Calculated properties

Calculations on Cs3CuPdS4 [Cmcm] (element: Cu) with harmonic phonons in HSE06 (as a correction to r2SCAN's) yield a lowest HSE06 optical phonon frequency at Γ (negative if imaginary) of -14 cm-1, an ω_max(Γ) (HSE06, no LO-TO splitting) of 374 cm-1, a lowest phonon frequency at cell-doubling wavevectors (HSE06, negative if imaginary) of -7 cm-1, a minimum phonon frequency ω_min from the HSE06 hybrid functional (negative if imaginary, otherwise 0) of -14 cm-1 and an upper limit of the phonon spectrum calculated with HSE06 of 378 cm-1.